First-principles data

## VMo₂NbSe₈ [No. 187], neutral interstitial hydrogen (Hᵢ), supercell of 36 atoms
r2SCAN+rVV10 results
density of states within about 0.4 eV of the Fermi energy: 0.274 states/eV per atom
spin polarisation in the vicinity of the Fermi level: 0.02 %
cell spin magnetic moment: 1.963 μ_B
largest on-site spin moment: 0.632 μ_B

## ordered SrMg₂Sn₀.₅Ge₁.₅ [No. 115]
r2SCAN+SOC results
density of states within about 0.4 eV of the Fermi energy: 0.206 states/eV per atom

## Ge₈Si₅C₃ [No. 8], neutral germanium-on-carbon antisite defect (Ge_C) (site 1 of 3), supercell of 48 atoms
HSE06 results
density of states within about 0.4 eV of the Fermi energy: 0.045 states/eV per atom

## Nb₄WCr₃N₄ [No. 38]
LDA results
density of states within about 0.4 eV of the Fermi energy: 0.378 states/eV per atom

## Ba₇Al₁₃ [No. 164]
r2SCAN results
density of states within about 0.4 eV of the Fermi energy: 0.433 states/eV per atom

## infinite-layer CaCuO₂, fluorine atom occupying an oxygen lattice site (F_O), sublattice concentration 1/16
HSE06 results
density of states within about 0.4 eV of the Fermi energy: 0.124 states/eV per atom

## CaMnIn₅ [No. 123], neutral vacancy on the calcium sublattice (V_Ca), supercell of 28 atoms
PBEsol results
density of states within about 0.4 eV of the Fermi energy: 0.526 states/eV per atom
cell spin magnetic moment: 0.000 μ_B
largest on-site spin moment: 3.362 μ_B

## ZrCu₄Al [No. 216], tin atom occupying an aluminum lattice site (Sn_Al), sublattice concentration 1/4
optB88-vdW results
density of states within about 0.4 eV of the Fermi energy: 0.628 states/eV per atom

## MnFe5CoNi5 [P4mm], Cu substituting for Ni (site 2 of 5), 10% Cu
r2SCAN results
remark: doubtful: it relaxed to a cell whose proportions differ from the given one's by over 8%
density of states within about 0.4 eV of the Fermi energy: 0.661 states/eV per atom
spin polarisation in the vicinity of the Fermi level: -57.83 %
cell spin magnetic moment: 46.54 μ_B
largest on-site spin moment: 3.540 μ_B

## B2 TiRu, niobium atom occupying a ruthenium lattice site (Nb_Ru), sublattice concentration 1/16
r2SCAN+D3(BJ)-ATM+SOC results
density of states within about 0.4 eV of the Fermi energy: 0.414 states/eV per atom

## TaV₃Mo₄ [No. 47], tungsten atom occupying a vanadium lattice site (W_V) (site 1 of 2), sublattice concentration 1/12
HSE06 results
density of states within about 0.4 eV of the Fermi energy: 0.620 states/eV per atom

## Zr₄AuAs [No. 124]
LDA results
density of states within about 0.4 eV of the Fermi energy: 0.835 states/eV per atom

## Ti₈Co₃Ag [No. 123], cadmium atom occupying a silver lattice site (Cd_Ag), sublattice concentration 1/4
r2SCAN results
density of states within about 0.4 eV of the Fermi energy: 0.740 states/eV per atom
spin polarisation in the vicinity of the Fermi level: 4.58 %
largest on-site spin moment: 1.223 μ_B

## La₅Cu₂Bi [No. 140], calcium atom occupying a lanthanum lattice site (Ca_La) (12-fold site), sublattice concentration 1/20
HSE06 results
remark: doubtful: the cells may differ in a second way, such as a distortion that only some of them made, so their differences needn't come from the stated change
density of states within about 0.4 eV of the Fermi energy: 0.842 states/eV per atom

## Co₂HfSi₂ [No. 139], arsenic atom occupying a cobalt lattice site (As_Co), sublattice concentration 1/10
PBEsol results
density of states within about 0.4 eV of the Fermi energy: 0.570 states/eV per atom

## Sc₃HfC₂S₂ [No. 156], neutral vacancy on the sulfur sublattice (V_S) (next to 6 Sc), supercell of 32 atoms
HSEsol results
density of states within about 0.4 eV of the Fermi energy: 0.259 states/eV per atom

## CaNiAsN [No. 129], strontium atom occupying a calcium lattice site (Sr_Ca), sublattice concentration 1/8
rev-vdW-DF2 results
density of states within about 0.4 eV of the Fermi energy: 0.387 states/eV per atom

## MgY₃Rh₈ [No. 8], neutral rhodium-on-yttrium antisite defect (Rh_Y) (next to 3 Mg, 12 Rh and 1 Y), supercell of 36 atoms
HSEsol results
density of states within about 0.4 eV of the Fermi energy: 0.567 states/eV per atom

## Ta2CSe2 [C2/m]
rVV10 results
density of states within about 0.4 eV of the Fermi energy: 0.239 states/eV per atom

## MnRh₄NiGa₂ [No. 123], cobalt atom occupying a nickel lattice site (Co_Ni), sublattice concentration 1/4
PBEsol results
density of states within about 0.4 eV of the Fermi energy: 0.824 states/eV per atom
spin polarisation in the vicinity of the Fermi level: -4.81 %
cell spin magnetic moment: 25.26 μ_B
largest on-site spin moment: 3.494 μ_B

## La₂ScPt₄Ga₃ [No. 115]
HSE06 results
density of states within about 0.4 eV of the Fermi energy: 0.526 states/eV per atom

## MgNi₄P₂ [No. 136], neutral vacancy on the nickel sublattice (V_Ni), supercell of 28 atoms
v2-sregTM results
density of states within about 0.4 eV of the Fermi energy: 0.558 states/eV per atom

## Co₁₃Ni₃ [No. 38], neutral vacancy on the cobalt sublattice (V_Co) (site 6 of 7), supercell of 32 atoms
EV93 results
density of states within about 0.4 eV of the Fermi energy: 0.951 states/eV per atom
spin polarisation in the vicinity of the Fermi level: -69.73 %
cell spin magnetic moment: 45.75 μ_B
largest on-site spin moment: 1.753 μ_B

## γ-MoC [No. 187], aluminum atom occupying a molybdenum lattice site (Al_Mo), sublattice concentration 1/18
r2SCAN+SOC results
density of states within about 0.4 eV of the Fermi energy: 0.305 states/eV per atom